Computed values

NiMg₄Ge [Cmce, no. 64]; DFT-r2SCAN; cell volume per atom: 19.4 Å3/atom
LiRuO2 [Fd-3m]; SCAN; cell volume per atom: 9.1 Å3/atom
Al₂ZnGeN₄ [I4̄2m, no. 121]; DFT-r2SCAN; cell volume per atom: 10.8 Å3/atom
FeZn₃Se₄ [Pmm2, no. 25]; DFT-r2SCAN; cell volume per atom: 22.8 Å3/atom
K5Fe8Te10 [I4/m]; DFT-r2SCAN; cell volume per atom: 28.5 Å3/atom
Rb₂Mo₃O₁₂Se [P31c, no. 159]; DFT-r2SCAN; cell volume per atom: 15.5 Å3/atom
ZnHg₄As₂Br₄ [I4̄, no. 82]; r2SCAN+rVV10; cell volume per atom: 32.8 Å3/atom
HfTi3 [P63/mmc]; DFT-r2SCAN; cell volume per atom: 18.6 Å3/atom